Crystal & Space group & Case & Theory & BE relative to the VBM [eV] & Core-level shift [eV] & ΔBE (initial-state contribution) [eV] & Final-state relaxation component of ΔBE [eV] \\
\hline
delafossite AgInO$_{2}$ & R$\bar{3}$m & In 3d XPS peak, reference: indium, in space group 139 & DFT-r2SCAN & 443.22 & -0.68 & -2.24 & 1.56 \\